First-principles data

formula & space group & system & method & remark & result \\
\hline
monoclinic SnGe2O6 & C2, no. 5 & - & LDA & doubtful: it relaxed to a cell whose proportions differ from the given one's by over 8% & softest optical mode frequency at q = 0 (negative if unstable) 117.3 cm-1 \\
FeSi-type ruthenium monosilicide & - & uniaxial strain ∥ [111]: -1.5% & PET-OMat-S (machine-learned potential) & - & average volume per atom 13.2 Å³ per atom \\
Mg3CuZn2O6 & Cm & - & PBEsol & - & density of states within about 0.4 eV of the Fermi energy 0.238 states/eV per atom; spin polarization P close to the Fermi level -65.36 %; highest spin magnetic moment among all atomic sites 0.602 μB \\
orthorhombic SrTaP2Cl & Ima2, no. 46 & +1.2% equibiaxial strain in (001) & PBEsol & - & longest Sr–X distance (X = first-shell neighbor) 3.662 angstrom; lattice strain perpendicular to the (001) planes -1.671 % \\
monoclinic HfZrCl8 & P2, no. 3 & +1.5% equibiaxial strain in (001) & PET-OMAD-S+D3(BJ) (machine-learned potential) & - & elastic strain energy 1.311 meV atom⁻¹; direction-averaged in-plane stress σip (positive for tension) 0.510 GPa \\
hexagonal CoNb3S6 & P6_322, no. 182 & -1.5% equibiaxial strain in (0001) & PBEsol & - & density of states within about 0.4 eV of the Fermi energy 0.479 states/eV per atom; elastic strain energy 6.517 meV atom⁻¹; direction-averaged in-plane stress σip (positive for tension) -4.250 GPa \\
rhombohedral CdZnTe2 & R3m, no. 160 & - & revTPSS & - & average volume per atom 31.7 Å³ per atom \\
trigonal BeZn2S2Se & P3m1, no. 156 & - & MACE-MPA-0 (machine-learned potential) & - & formation energy from the elements -0.79 eV atom⁻¹ \\
BiSbSe3 & - & ultrathin sheet & r2SCAN+D4 & - & conduction-band effective mass 0.13 m_e \\
orthorhombic CaCdAsI & Pmm2, no. 25 & P = 1 GPa & GLLB-SC & - & conduction-band effective mass 0.23 m_e \\
trigonal Au2CuSn3 & P-3m1, no. 164 & uniaxial strain ∥ [1-100]: -1% & PBEsol & - & strain averaged over the two transverse directions 0.348 % \\
orthorhombic Ga2Al2PN3 & Amm2, no. 38 & Ama2 ordering & LDA & doubtful: it includes the strain energy of another functional's geometry & formation energy from the elements -0.91 eV atom⁻¹ \\